First-principles data

Q: What does r²SCAN give for ThAl [Cmcm]?
A: The electrons per atom (filled shells, Th 6d) is 2.9, the band centre from the Fermi level (filled shells, Th 6d) is -1.55 eV, the electrons per atom (filled shells, Th 5f) is 0.3, the band centre from the Fermi level (filled shells, Th 5f) is -1.12 eV, the electrons per atom (filled shells, Al 3p) is 2.1 and the band centre from the Fermi level (filled shells, Al 3p) is -1.86 eV.

Task: estimate the r²SCAN result for TiTaN [Pnma].
Answer: electrons per atom (filled shells, Ti 3d) 2.6, band centre from the Fermi level (filled shells, Ti 3d) -2.84 eV, electrons per atom (filled shells, Ta 5d) 3.8, band centre from the Fermi level (filled shells, Ta 5d) -2.34 eV, electrons per atom (filled shells, N 2p) 4.1 and band centre from the Fermi level (filled shells, N 2p) -5.84 eV

Task: estimate the r²SCAN result for Zr6VGa2 [P-62m].
Answer: electrons per atom (filled shells, Zr 4d) 3.0, band centre from the Fermi level (filled shells, Zr 4d) -1.44 eV, electrons per atom (filled shells, V 3d) 3.9, band centre from the Fermi level (filled shells, V 3d) -1.36 eV, electrons per atom (filled shells, Ga 4s) 1.2 and band centre from the Fermi level (filled shells, Ga 4s) -6.45 eV

Task: estimate the r²SCAN result for Gd2CoSi2 [C2/m].
Answer: electrons per atom (filled shells, Si 3p) 3.0 and band centre from the Fermi level (filled shells, Si 3p) -2.60 eV

Q: What does r2SCAN+U give for RaSrCu3AmO7 [Pmm2]?
A: The electrons per atom (filled shells, O 2p) is 5.1 and the band centre from the Fermi level (filled shells, O 2p) is -3.10 eV.

Task: estimate the r2SCAN+rVV10 result for Ca3BiP [C2/c].
Answer: electrons per atom (filled shells, Bi 6s) 1.8, band centre from the valence band top (filled shells, Bi 6s) -9.65 eV, electrons per atom (filled shells, Bi 6p) 4.9, band centre from the valence band top (filled shells, Bi 6p) -1.02 eV, electrons per atom (filled shells, P 3p) 5.0 and band centre from the valence band top (filled shells, P 3p) -1.60 eV

Q: What does r²SCAN give for RhAg2Zn5 [I4/mmm]?
A: The electrons per atom (filled shells, Rh 4d) is 8.9, the band centre from the Fermi level (filled shells, Rh 4d) is -2.55 eV, the electrons per atom (filled shells, Ag 4d) is 9.9, the band centre from the Fermi level (filled shells, Ag 4d) is -5.45 eV, the electrons per atom (filled shells, Zn 3d) is 10 and the band centre from the Fermi level (filled shells, Zn 3d) is -7.79 eV.

Q: What does r2SCAN+rVV10 give for SrIn2Se4 [I422]?
A: The electrons per atom (filled shells, In 5s) is 1.0, the band centre from the valence band top (filled shells, In 5s) is -5.56 eV, the electrons per atom (filled shells, In 5p) is 1.6, the electrons per atom (filled shells, Se 4p) is 4.7 and the band centre from the valence band top (filled shells, Se 4p) is -1.68 eV.

Task: estimate the r²SCAN result for Ba2AgSn [P21/m].
Answer: electrons per atom (filled shells, Sn 5p) 4.1 and band centre from the Fermi level (filled shells, Sn 5p) -1.29 eV

Task: estimate the r²SCAN result for Cu3Sn(PO4)4 [Pm].
Answer: electrons per atom (filled shells, Cu 3d) 9.1, band centre from the valence band top (filled shells, Cu 3d) -2.40 eV, electrons per atom (filled shells, Sn 5s) 0.6, band centre from the valence band top (filled shells, Sn 5s) -8.87 eV, electrons per atom (filled shells, Sn 5p) 0.9 and band centre from the valence band top (filled shells, Sn 5p) -6.24 eV

Task: estimate the r2SCAN+rVV10 result for NdSbTe [P4/nmm].
Answer: electrons per atom (filled shells, Nd 5d) 2.1, electrons per atom (filled shells, Sb 5s) 1.7, band centre from the Fermi level (filled shells, Sb 5s) -9.09 eV, electrons per atom (filled shells, Sb 5p) 3.3, band centre from the Fermi level (filled shells, Sb 5p) -2.65 eV and electrons per atom (filled shells, Te 5s) 1.7

Q: What does r²SCAN give for Y6Al2ON [Fm-3m]?
A: The electrons per atom (filled shells, N 2p) is 4.1 and the band centre from the Fermi level (filled shells, N 2p) is -4.23 eV.

Task: estimate the r²SCAN result for ScPtAl4Ge2 [R-3m].
Answer: electrons per atom (filled shells, Sc 3d) 1.7, band centre from the Fermi level (filled shells, Sc 3d) -2.45 eV, electrons per atom (filled shells, Pt 5d) 9.0, band centre from the Fermi level (filled shells, Pt 5d) -4.92 eV, electrons per atom (filled shells, Al 3p) 2.0 and band centre from the Fermi level (filled shells, Al 3p) -4.39 eV

Q: What does r²SCAN give for CsGa(SeO3)2 [C2/m]?
A: The electrons per atom (filled shells, Cs 5p) is 6.0, the band centre from the valence band top (filled shells, Cs 5p) is -5.78 eV, the electrons per atom (filled shells, Ga 4s) is 0.5, the band centre from the valence band top (filled shells, Ga 4s) is -6.31 eV, the electrons per atom (filled shells, Ga 4p) is 0.8 and the band centre from the valence band top (filled shells, Ga 4p) is -4.44 eV.

Task: estimate the r²SCAN result for LuRu2Si2 [I4/mmm].
Answer: electrons per atom (filled shells, Lu 5d) 2.0, band centre from the Fermi level (filled shells, Lu 5d) -3.04 eV, electrons per atom (filled shells, Lu 4f) 14, band centre from the Fermi level (filled shells, Lu 4f) -4.96 eV, electrons per atom (filled shells, Ru 4d) 7.6 and band centre from the Fermi level (filled shells, Ru 4d) -2.54 eV

Task: estimate the r²SCAN result for Sr5Pb4 [Pnma].
Answer: electrons per atom (filled shells, Pb 6s) 1.8, band centre from the Fermi level (filled shells, Pb 6s) -8.10 eV, electrons per atom (filled shells, Pb 6p) 3.7 and band centre from the Fermi level (filled shells, Pb 6p) -1.17 eV